Formula	System	Theory	Remark	Result
inward diffusion of Cl at hexagonal MoSi2(10-11) terminated by Si	1.4 Cl atoms/nm², from its most stable site on the surface to that up to 2.15 Å deep	rev-vdW-DF2 + harmonic transition-state theory	not checked against measurements; a lower route may have been missed; the saddle leads to a state with a displaced host atom	log10 of the rate coefficient in 1/s at 200 °C -68.9; log10 of the rate coefficient in 1/s at 300 °C -54.8; log10 of the rate coefficient in 1/s at 400 °C -44.9
amorphous Hf2Si2O5N2	reaction Si-O + HBr → Si-Br + H-O of one molecule with one Si-O bond, at one 1.6 Å bond picked for a low transition state and for a low product, with the attacked Si bonded to 3 O and 1 N, and the leaving O to 1 Si and 1 Hf at an angle of 137° to the bond	transition-state theory on r2SCAN+rVV10	not checked against measurements; a learned potential made the glass; other bonds change too; may be several orders of magnitude too high; the search is unsure in glasses with a metal; the highest of 2 saddles; includes the molecule's move from another atom, where it may react more easily; rough, as the saddle's unstable mode wasn't resolved; the attacked bond doesn't fully break; no tunnelling or back reaction	lg k at 25 °C (rate constant k in s⁻¹, reactant molecule already beside the bond) 4.6
glassy HfSiO4	reaction Si-O + CH3OH → Si-OCH3 + H-O of one molecule with one Si-O bond, at one 1.59 Å bond picked for a low product, with the attacked Si bonded to 4 O, and the leaving O to 1 Si and 1 Hf at an angle of 103° to the bond	transition-state theory on r2SCAN+rVV10	not checked against measurements; a learned potential made the glass; other bonds change too; may be several orders of magnitude too high; the search is unsure in glasses with a metal; includes the molecule's move from another atom, where it may react more easily; leaves out any barrier to the bond's final parting; no tunnelling or back reaction	lg k at 25 °C (rate constant k in s⁻¹, reactant molecule already beside the bond) 5.8
amorphous Nb2O5	reaction Nb-O + H2S → Nb-SH + H-O of one molecule with one Nb-O bond, at one 1.83 Å bond picked for a low product, with the attacked Nb bonded to 5 O, and the leaving O to 2 Nb at an angle of 109° to the bond	transition-state theory on r2SCAN+rVV10	not checked against measurements; a learned potential made the glass; the search is unsure in glasses with a metal; the attacked bond doesn't fully break; no tunnelling or back reaction	lg k at 400 °C (rate constant k in s⁻¹, reactant molecule already beside the bond) 10.1; log₁₀ of the pseudo-first-order rate constant per bond in s⁻¹, in equilibrium with gas at 1 bar and 400 °C 2.9; lg k at 900 °C (rate constant k in s⁻¹, reactant molecule already beside the bond) 11.4; log₁₀ of the pseudo-first-order rate constant per bond in s⁻¹, in equilibrium with gas at 1 bar and 900 °C 3.9
penetration of atomic boron into the silicon-terminated (011) surface of PtSi	axes b < a < c, 1.3 B atoms/nm², from its most stable site up to 2.37 Å deep to that 2.37 to 4.73 Å deep	RPBE + harmonic transition-state theory on rescaled rev-vdW-DF2 geometries and vibrations	not checked against measurements; a host atom moved far off its site	log10 of the rate coefficient in 1/s at 200 °C -0.3; log10 of the rate coefficient in 1/s at 300 °C 2.1; log10 of the rate coefficient in 1/s at 400 °C 3.7
glassy AlN	reaction Al-N + H2S → Al-SH + H-N of one molecule with one Al-N bond, at one 1.84 Å bond picked for a low transition state, with the attacked Al bonded to 4 N, and the leaving N to 4 Al at angles of 87°, 119° and 125° to the bond	transition-state theory on r2SCAN+rVV10	not checked against measurements; a learned potential made the glass; other bonds change too; may be several orders of magnitude too high; the search is unsure in glasses with a metal; the attacked bond doesn't fully break; no tunnelling or back reaction	lg k at 25 °C (rate constant k in s⁻¹, reactant molecule already beside the bond) 2.5; log₁₀ of the pseudo-first-order rate constant per bond in s⁻¹, in equilibrium with gas at 1 bar and 25 °C -30.1
glassy HfAl2O5	reaction Hf-O + H2 → Hf-H + H-O of one molecule with one Hf-O bond, at one 2.07 Å bond picked for a low product, with the attacked Hf bonded to 7 O, and the leaving O to 2 Al and 1 Hf at angles of 103° and 104° to the bond	transition-state theory on r2SCAN+rVV10	not checked against measurements; a learned potential made the glass; the search is unsure in glasses with a metal; rough, as the saddle's unstable mode wasn't resolved; the attacked bond doesn't fully break; a higher saddle may lie on the way; no tunnelling or back reaction	lg k at 400 °C (rate constant k in s⁻¹, reactant molecule already beside the bond) 4.0; log₁₀ of the pseudo-first-order rate constant per bond in s⁻¹, in equilibrium with gas at 1 bar and 400 °C -6.6; lg k at 900 °C (rate constant k in s⁻¹, reactant molecule already beside the bond) 7.3; log₁₀ of the pseudo-first-order rate constant per bond in s⁻¹, in equilibrium with gas at 1 bar and 900 °C -1.2
glassy La2O3	reaction La-O + H2 → La-H + H-O of one molecule with one La-O bond, at one 2.44 Å bond picked for a low transition state, with the attacked La bonded to 6 O, and the leaving O to 4 La at angles of 90°, 119° and 137° to the bond	transition-state theory on r2SCAN+rVV10	not checked against measurements; a learned potential made the glass; may be several orders of magnitude too high; the search is unsure in glasses with a metal; the attacked bond doesn't fully break; no tunnelling or back reaction	lg k at 25 °C (rate constant k in s⁻¹, reactant molecule already beside the bond) 12.2; log₁₀ of the pseudo-first-order rate constant per bond in s⁻¹, in equilibrium with gas at 1 bar and 25 °C 4.1
FSG dielectric (SiOF) with [F] = 7 at.% (Si36F8O68)	reaction Si-O + HBr → Si-Br + H-O of one molecule with one Si-O bond, at one 1.63 Å bond picked for a low product, with the attacked Si bonded to 4 O, and the leaving O to 2 Si at an angle of 128° to the bond	transition-state theory on r2SCAN+rVV10	not checked against measurements; the glass is a bond-switching model; may be several orders of magnitude too high; the highest of 2 saddles; no tunnelling or back reaction	lg k at 25 °C (rate constant k in s⁻¹, reactant molecule already beside the bond) -26.2; log₁₀ of the pseudo-first-order rate constant per bond in s⁻¹, in equilibrium with gas at 1 bar and 25 °C -36.4
outward diffusion of B at the Sc-terminated ScSi(010) surface	axes c < a < b, 1.7 B atoms/nm², from its most stable site up to 2.15 Å deep to that on the surface	BEEF-vdW + harmonic transition-state theory on rescaled rev-vdW-DF2 geometries and vibrations	not checked against measurements; run without spin, though it may be magnetic; metastable, as a structure with a displaced host atom lies over 1 eV lower	log10 of the rate coefficient in 1/s at 200 °C 7.9; log10 of the rate coefficient in 1/s at 300 °C 8.8; log10 of the rate coefficient in 1/s at 400 °C 9.4
glassy GeO2	reaction Ge-O + HBr → Ge-Br + H-O of one molecule with one Ge-O bond, at one 1.75 Å bond picked for a low transition state, with the attacked Ge bonded to 4 O, and the leaving O to 2 Ge at an angle of 127° to the bond	transition-state theory on r2SCAN+rVV10	not checked against measurements; a learned potential made the glass; may be several orders of magnitude too high; the highest of 2 saddles; no tunnelling or back reaction	lg k at 25 °C (rate constant k in s⁻¹, reactant molecule already beside the bond) 4.6; log₁₀ of the pseudo-first-order rate constant per bond in s⁻¹, in equilibrium with gas at 1 bar and 25 °C 4.6
N penetration into Mo(100)	the most weakly bound atom of an adsorbed layer of 5.0 N atoms/nm² (4 per cell), with the others left on the surface, from its most stable site up to 2.15 Å deep to that 2.15 to 4.3 Å deep	rev-vdW-DF2 + harmonic transition-state theory	not checked against measurements	log10 of the rate coefficient in 1/s at 200 °C -5.5; log10 of the rate coefficient in 1/s at 300 °C -2.3; log10 of the rate coefficient in 1/s at 400 °C 0.0
glassy GeS2	reaction S-S + HBr → S-Br + H-S of one molecule with one S-S bond, at one 2.06 Å bond picked as typical, with the attacked S bonded to 2 S, and the leaving S to 1 S and 1 Ge at an angle of 96° to the bond	transition-state theory on r2SCAN+rVV10	not checked against measurements; a learned potential made the glass; may be several orders of magnitude too high; no tunnelling or back reaction	lg k at 25 °C (rate constant k in s⁻¹, reactant molecule already beside the bond) -13.6; log₁₀ of the pseudo-first-order rate constant per bond in s⁻¹, in equilibrium with gas at 1 bar and 25 °C -19.5
gas-phase reaction Zn(C2H5)2 → ZnH(C2H5) + C2H4	-	transition-state theory on ωB97M(2)//PBE0-D3(BJ) with Lindemann falloff	the same calculation in ωB97M-V missed its lab check on main-group rates	common logarithm of the gas-phase rate coefficient in s⁻¹ at 300 °C, N2 pressure 100 Pa -5.0
outward migration of fluorine at the Al/Ru-terminated (110) surface of RuAl	the most weakly bound atom of an adsorbed layer of 5.3 F atoms/nm² (4 per cell), with the others left on the surface, from its most stable site up to 2.15 Å deep to that on the surface	BEEF-vdW + harmonic transition-state theory on rescaled rev-vdW-DF2 geometries and vibrations	not checked against measurements; almost no barrier, so only a formal rate	log10 of the rate coefficient in 1/s at 200 °C 13.0; log10 of the rate coefficient in 1/s at 300 °C 13.1; log10 of the rate coefficient in 1/s at 400 °C 13.1
diffusion of N toward the bulk at the Al/Ir-terminated IrAl(110) surface	the most weakly bound atom of an adsorbed layer of 5.9 N atoms/nm² (3 per cell), with the others left on the surface, from its most stable site up to 2.15 Å deep to that 2.15 to 4.3 Å deep	RPBE + harmonic transition-state theory on rescaled rev-vdW-DF2 geometries and vibrations	not checked against measurements; the layer reconstructs the surface, and other reconstructions may be lower	log10 of the rate coefficient in 1/s at 200 °C -10.1; log10 of the rate coefficient in 1/s at 300 °C -6.1; log10 of the rate coefficient in 1/s at 400 °C -3.3
outward migration of oxygen at the Si/Ti-terminated (0001) surface of Ti5Si3	the most weakly bound atom of an adsorbed layer of 10.4 O atoms/nm² (5 per cell), with the others left on the surface, from its most stable site 2.15 to 4.3 Å deep to that up to 2.15 Å deep	RPBE + harmonic transition-state theory on rescaled rev-vdW-DF2 geometries and vibrations	not checked against measurements	log10 of the rate coefficient in 1/s at 200 °C -13.6; log10 of the rate coefficient in 1/s at 300 °C -9.0; log10 of the rate coefficient in 1/s at 400 °C -5.7
diffusion of H toward the bulk at the Si/Ti-terminated TiSi(210) surface	axes b < c < a, the most weakly bound atom of an adsorbed layer of 10.3 H atoms/nm² (10 per cell), with the others left on the surface, from its most stable site up to 2.15 Å deep to that 2.15 to 4.3 Å deep, no tunneling	r2SCAN+rVV10 + harmonic transition-state theory on rescaled rev-vdW-DF2 geometries and vibrations	not checked against measurements; the saddle leads to a state with another adatom moved	log10 of the rate coefficient in 1/s at 200 °C 3.2; log10 of the rate coefficient in 1/s at 300 °C 5.0; log10 of the rate coefficient in 1/s at 400 °C 6.2
outward migration of oxygen at the Ni/Si-terminated (010) surface of NiSi	axes b < a < c, the most weakly bound atom of an adsorbed layer of 10.4 O atoms/nm² (6 per cell), with the others left on the surface, from its most stable site up to 2.15 Å deep to that on the surface	rev-vdW-DF2 + harmonic transition-state theory	not checked against measurements; a whole plane shifted sideways, so it may depend on the slab's size; metastable, as a structure with another adatom moved lies lower	log10 of the rate coefficient in 1/s at 200 °C 1.5; log10 of the rate coefficient in 1/s at 300 °C 3.5; log10 of the rate coefficient in 1/s at 400 °C 4.9
glassy Y2O3	reaction Y-O + NH3 → Y-NH2 + H-O of one molecule with one Y-O bond, at one 2.19 Å bond picked for a low transition state, with the attacked Y bonded to 6 O, and the leaving O to 3 Y at angles of 113° and 124° to the bond	transition-state theory on r2SCAN+rVV10	not checked against measurements; a learned potential made the glass; other bonds change too; may be several orders of magnitude too high; the search is unsure in glasses with a metal; the attacked bond doesn't fully break; no tunnelling or back reaction	lg k at 25 °C (rate constant k in s⁻¹, reactant molecule already beside the bond) 11.0
S migration toward the Si-terminated (10-12) face of TaSi2 from below	1.0 S atoms/nm², from its most stable site up to 2.15 Å deep to that on the surface	BEEF-vdW + harmonic transition-state theory on rescaled rev-vdW-DF2 geometries and vibrations	not checked against measurements; a host atom moved far off its site; metastable, as a structure with a displaced host atom lies over 1 eV lower; a lower route may have been missed	log10 of the rate coefficient in 1/s at 200 °C 7.5; log10 of the rate coefficient in 1/s at 300 °C 8.4; log10 of the rate coefficient in 1/s at 400 °C 9.1
penetration of atomic phosphorus into the silicon-terminated (110) surface of Mo3Si	1.5 P atoms/nm², from its most stable site on the surface to that up to 2.15 Å deep	rev-vdW-DF2 + harmonic transition-state theory	not checked against measurements; the saddle leads to a state with a displaced host atom	log10 of the rate coefficient in 1/s at 200 °C -19.4; log10 of the rate coefficient in 1/s at 300 °C -13.9; log10 of the rate coefficient in 1/s at 400 °C -10.0
inward diffusion of O at the Al/Rh-terminated RhAl(110) surface	1.3 O atoms/nm², from its most stable site on the surface to that up to 2.15 Å deep	BEEF-vdW + harmonic transition-state theory on rescaled rev-vdW-DF2 geometries and vibrations	not checked against measurements	log10 of the rate coefficient in 1/s at 200 °C -23.5; log10 of the rate coefficient in 1/s at 300 °C -17.2; log10 of the rate coefficient in 1/s at 400 °C -12.7
glassy Al3O3N	reaction Al-N + NH3 → Al-NH2 + H-N of one molecule with one Al-N bond, at one 1.91 Å bond picked as typical, with the attacked Al bonded to 1 O and 3 N, and the leaving N to 4 Al at angles of 87°, 113° and 114° to the bond	transition-state theory on r2SCAN+rVV10	not checked against measurements; a learned potential made the glass; other bonds change too; the search is unsure in glasses with a metal; includes the molecule's move from another atom, where it may react more easily; the attacked bond doesn't fully break; no tunnelling or back reaction	lg k at 400 °C (rate constant k in s⁻¹, reactant molecule already beside the bond) 2.7; lg k at 900 °C (rate constant k in s⁻¹, reactant molecule already beside the bond) 7.2
bulkward diffusion of F at RuSi(110) with the CsCl structure (Ru/Si termination)	1.4 F atoms/nm², from its most stable site on the surface to that up to 2.15 Å deep	BEEF-vdW + harmonic transition-state theory on rescaled rev-vdW-DF2 geometries and vibrations	not checked against measurements; the shallow and deep sites lie at nearly one depth; rough, as the saddle is mainly a motion of other atoms; the saddle leads to a state with a displaced host atom	log10 of the rate coefficient in 1/s at 200 °C -44.5; log10 of the rate coefficient in 1/s at 300 °C -34.6; log10 of the rate coefficient in 1/s at 400 °C -27.7
H penetration into Pt(111)	the most weakly bound atom of an adsorbed layer of 10.6 H atoms/nm² (5 per cell), with the others left on the surface, from its most stable site up to 2.15 Å deep to that 2.15 to 4.3 Å deep, no tunneling	r2SCAN+rVV10 + harmonic transition-state theory on rescaled rev-vdW-DF2 geometries and vibrations	not checked against measurements	log10 of the rate coefficient in 1/s at 200 °C 10.1; log10 of the rate coefficient in 1/s at 300 °C 10.6; log10 of the rate coefficient in 1/s at 400 °C 10.9
outward diffusion of nitrogen at the Al-terminated γ-TiAl(110) surface	indices of the four-atom cell, the most weakly bound atom of an adsorbed layer of 4.4 N atoms/nm² (3 per cell), with the others left on the surface, from its most stable site 2.15 to 5 Å deep to that up to 2.15 Å deep	r2SCAN+rVV10 + harmonic transition-state theory on rescaled rev-vdW-DF2 geometries and vibrations	not checked against measurements; the slab may have a lower magnetic state; the shallow and deep sites lie at nearly one depth	log10 of the rate coefficient in 1/s at 200 °C -11.2; log10 of the rate coefficient in 1/s at 300 °C -7.0; log10 of the rate coefficient in 1/s at 400 °C -4.0
diffusion of subsurface N toward the W(100) surface	1.2 N atoms/nm², from its most stable site up to 2.15 Å deep to that on the surface	r2SCAN+rVV10 + harmonic transition-state theory on rescaled rev-vdW-DF2 geometries and vibrations	the same calculation in rev-vdW-DF2 missed its lab check	log10 of the rate coefficient in 1/s at 200 °C -10.7; log10 of the rate coefficient in 1/s at 300 °C -6.6; log10 of the rate coefficient in 1/s at 400 °C -3.7
penetration of atomic boron into the silicon-terminated (021) surface of ZrSi2	axes c < a < b, 1.6 B atoms/nm², from its most stable site up to 2.58 Å deep to that 2.58 to 5.16 Å deep	rev-vdW-DF2 + harmonic transition-state theory	not checked against measurements; metastable, as a structure with a displaced host atom lies lower; the saddle leads to a state with a displaced host atom	log10 of the rate coefficient in 1/s at 200 °C -0.9; log10 of the rate coefficient in 1/s at 300 °C 1.5; log10 of the rate coefficient in 1/s at 400 °C 3.1
penetration of atomic hydrogen into the aluminum-terminated (110) surface of Al3Ti	the most weakly bound atom of an adsorbed layer of 10.0 H atoms/nm² (7 per cell), with the others left on the surface, from its most stable site on the surface to that up to 2.15 Å deep, no tunneling	RPBE + harmonic transition-state theory on rescaled rev-vdW-DF2 geometries and vibrations	not checked against measurements	log10 of the rate coefficient in 1/s at 200 °C 7.9; log10 of the rate coefficient in 1/s at 300 °C 8.8; log10 of the rate coefficient in 1/s at 400 °C 9.4
H-free amorphous silicon oxycarbide with 9 at.% C (Si42C10O64 model)	reaction Si-C + HBr → Si-Br + H-C of one molecule with one Si-C bond, at one 1.88 Å bond picked for a low transition state, with the attacked Si bonded to 2 O and 2 C, and the leaving C to 4 Si at angles of 87°, 109° and 139° to the bond	transition-state theory on r2SCAN+rVV10	not checked against measurements; the glass is a bond-switching model; may be several orders of magnitude too high; rough, as the saddle's unstable mode wasn't resolved; no tunnelling or back reaction	lg k at 25 °C (rate constant k in s⁻¹, reactant molecule already beside the bond) -18.6; log₁₀ of the pseudo-first-order rate constant per bond in s⁻¹, in equilibrium with gas at 1 bar and 25 °C -18.9
diffusion of subsurface O toward the Ru(10-11) surface	the most weakly bound atom of an adsorbed layer of 4.5 O atoms/nm² (3 per cell), with the others left on the surface, from its most stable site 2.15 to 4.3 Å deep to that up to 2.15 Å deep	BEEF-vdW + harmonic transition-state theory on rescaled rev-vdW-DF2 geometries and vibrations	not checked against measurements	log10 of the rate coefficient in 1/s at 200 °C -1.2; log10 of the rate coefficient in 1/s at 300 °C 1.3; log10 of the rate coefficient in 1/s at 400 °C 3.1